At the r2SCAN level, the Zn_Ga defect in MgLa₂Ga₂ [P4/mbm] (1 in 12) shows an energy of substitution of 0.71 eV.